First-principles data

We ran r2SCAN meta-GGA on zirconium aluminum silicide (Zr2AlSi2) (P4/mbm) and found that its V/N is 17.2 Å³/atom.

When Ti4VSi3 (I4/mcm) is calculated with PBEsol, at 300 K with vibrations, the mean atomic volume at T = 300 K from the PBEsol functional with lattice vibrations is 14.50 Å³/atom.